Calculated properties

rVV10 predicts that the (110) surface of L10 NiFe in P4/mmm (10.7 Å film) has a maximum spin magnetic moment on a single atom of 2.881 μB.

GGA-PBEsol gives a two-dimensional structure of Bi2GaSbS6 (remark: doubtful) a VBM depth below vacuum of 5.93 eV.

LAK gives the (10-10) facet of alpha-GaN (11.2 Å thick layer) a VBM depth below vacuum of 5.95 eV. Measurements on GaN (P63mc) find an ionisation energy of 7.5 eV (p-type; sum of electron affinity and band gap).

r²SCAN gives monoclinic ordered Ga0.375Al0.625Sb in #8 a mh* (harmonic average over directions) of 0.138 m0.

rev-vdW-DF2 gives cubic ordered Cs0.5Rb0.5CdBr3 in #225 an elastic Debye temperature θD of 178.2 K.

GGA-PBE predicts that Fe substituting for Ni in NiZnSb in F-43m (1 in 8) has a N(E) within ~0.4 eV of EF of 0.442 states/eV per atom, a spin polarisation in the vicinity of the Fermi level of -14.17 %, a total spin magnetic moment of the cell of 1.944 μB and a maximum spin magnetic moment on a single atom of 1.837 μB.

HSE gives hexagonal-diamond Ge in P63/mmc a calculated Eg^dir of 0.389 eV.

PET-MAD-S 1.6 (machine-learned potential) predicts that the (0 0 1) facet of rock salt HfN in #225 (18.2 Å thick layer) has a specific surface energy of 1.43 J m-2.